r²SCAN+rVV10 with HSE06 band edges predicts that P63mc CdSe(11-20) on P-1 Bi4O7(010) has a ΔEv (film relative to the substrate) of 1.16 eV and a ΔEc (film relative to the substrate) of 0.524 eV.
r²SCAN+rVV10 with HSE06 band edges predicts that the Si(100) [Fd-3m]/ZnFe2O4(100) [Fd-3m] interface has a ΔEv (film relative to the substrate) of 1.59 eV and a ΔEc (film relative to the substrate) of -0.180 eV.
r²SCAN+rVV10 with HSE06 band edges gives the ZrO2(001) [P42/nmc]/Sn2S3(001) [Pnma] interface a ΔEv (film relative to the substrate) of -3.23 eV and a ΔEc (film relative to the substrate) of 1.23 eV.
r²SCAN+rVV10 with HSE06 band edges gives the Cs2S3(110) [Cmc21]/GaAs(111)A [F-43m] interface, fit 3 a ΔEv (film relative to the substrate) of -0.876 eV and a ΔEc (film relative to the substrate) of 0.235 eV.
r²SCAN+rVV10 with HSE06 band edges gives the HfSe3(001) [P21/m]/Gd2O3(110) [Ia-3] interface (remark: 4f levels left out) a ΔEv (film relative to the substrate) of 0.457 eV and a ΔEc (film relative to the substrate) of -4.11 eV.
r²SCAN+rVV10 with HSE06 band edges predicts that the MnTiO3(0001) [R-3]/Sb2Te3(0001) [R-3m] interface has a ΔEv (film relative to the substrate) of -0.607 eV and a ΔEc (film relative to the substrate) of 2.54 eV.
r²SCAN+rVV10 with HSE06 band edges predicts that the Ba2In2O5(100) [Ima2]/InP(110) [F-43m] interface, fit 2 has a ΔEv (film relative to the substrate) of -1.34 eV and a ΔEc (film relative to the substrate) of -0.539 eV.
r²SCAN+rVV10 with HSE06 band edges gives the CuAlTe2(110) [I-42d]/MoSe2(0001) [P63/mmc] interface a ΔEv (film relative to the substrate) of -0.0181 eV and a ΔEc (film relative to the substrate) of 0.691 eV.